Calculated properties

tetragonal PtRh6Ni (P4/mmm, No. 123); r2SCAN meta-GGA; nearest-neighbour bond length d(Ni–Rh): 2.64 angstrom; Rh–Rh nearest-neighbor distance: 2.64 angstrom; nearest-neighbour bond length d(Rh–Pt): 2.68 angstrom
Rh2NbIn (I4/mmm); r2SCAN meta-GGA; free-carrier plasma frequency: 3.06 eV; v_F,rms: 3.32 ×10⁵ m/s; ρ_0 × λ: 20.9 ×10⁻¹⁶ Ω m²; minimum unscreened plasma frequency: 2.24 eV; largest intraband plasma frequency: 4.25 eV; product of resistivity and electron mean free path along the most favourable axis: 13.1 ×10⁻¹⁶ Ω m²
monoclinic TiPdSr2O6 (P21/c, No. 14); r2SCAN meta-GGA; average electron effective mass: 0.42 mₑ
rhombohedral U3ThCs3Se8 (R-3m, No. 166); r2SCAN+rVV10; net magnetization: 0.00 μB per atom
cubic In2Rh3La5 (I213, No. 199); r2SCAN meta-GGA; interband ε_2 at 3 eV: 15; interband ε_2 at 5 eV: 8.7
orthorhombic CuGdCaSeS2 (Cmcm, No. 63); r2SCAN shifted to the HSE06 gap; computed onset–gap separation (E_onset − E_gap): 0.57 eV; optical absorption edge at 10 μm⁻¹ (direct transitions only): 3.35 eV; absorption coefficient at 589 nm from direct transitions: 0.00 per μm; maximum theoretical PV efficiency for a 0.5-micrometer-thick absorber (direct absorption only): 10.4 %
hexagonal SnAlBa (P-6m2, No. 187); r2SCAN meta-GGA; R(450 nm): 36 %; R(550 nm): 44 %; R(633 nm): 44 %; R(650 nm): 44 %
tetragonal Bi2SnGa2 (P4/mbm, No. 127); r2SCAN+rVV10; interband ε_2 at 3 eV: 12; interband ε_2 at 5 eV: 2.2
hexagonal Ni12La2Si7 (P-6, No. 174); r2SCAN meta-GGA; unscreened Drude plasma frequency ħω_p: 2.26 eV; lowest of the three principal unscreened plasma energies: 1.37 eV; lowest plasmon energy: 15.99 eV; plasmonic figure of merit −ε′/ε″ at 633 nm: 0.05; fraction of incident sunlight absorbed by an opaque specimen: 42 %; T_lum (film thickness 10 nm): 28 %
scheelite WSrO4; HSE06 hybrid DFT; computed smallest valence-to-conduction band separation at the same k-point: 6.07 eV; computed energy gap including spin-orbit interaction: 6.03 eV; computed minimum direct band gap with spin-orbit coupling: 6.03 eV
monoclinic Re3Tl2S6 (C2/c, No. 15); r2SCAN meta-GGA; C46: -1.1 GPa
cubic BeIr2Ti (Fm-3m, No. 225); r2SCAN meta-GGA; L* (CIELAB colour): 80; a* value: -2; CIELAB b* (+ yellow, − blue): 8; CIE 1976 a,b chroma: 8
monoclinic TlK5F6 (C2/m, No. 12); r2SCAN meta-GGA; m_e* (DOS): 1.1 mₑ; effective density of states at the conduction band edge at room temperature: 2.7e+19 cm⁻³; energy separation to the next conduction band: 0.57 eV; valence-band hole effective mass: 9.5 mₑ; hole density-of-states effective mass: 13 mₑ; N_v at room temperature: 1.2e+21 cm⁻³
trigonal CoSrBaF6 (P-31c, No. 163); r2SCAN+U; C11: 88.5 GPa; C12: 54.8 GPa; C13: 46.7 GPa; C33: 49.3 GPa; C44: 29.9 GPa; C15: 7.1 GPa
ZnFeGaO4 (Imma); HSE06 hybrid DFT; magnitude of the largest Fe magnetic moment within atomic spheres: 4.06 Bohr magnetons; magnitude of the largest O magnetic moment within atomic spheres: 0.19 Bohr magnetons
Pr2Pd2O7 (Fd-3m); HSE06 hybrid DFT (remark: 4f levels left out); computed smallest valence-to-conduction band separation at the same k-point: 2.62 eV